* Al₃GaPAs₂Sb in No. 8: rev-vdW-DF2 (remark: doubtful: it includes the strain energy of another functional's geometry) energy of mixing from Ga4PAs2Sb and Al4PAs2Sb in the Cm structure 2.148 meV/atom